DFT results

PET-OMAD-S (machine-learned potential) predicts that BaAgAs (P63/mmc) has a C44 of 26.65 GPa, a ν (Hill average) of 0.250, a polycrystalline longitudinal sound velocity of 3.653 km s⁻¹, a polycrystalline transverse sound velocity of 2.110 km s⁻¹ and a ΘD (elastic) of 232.7 K.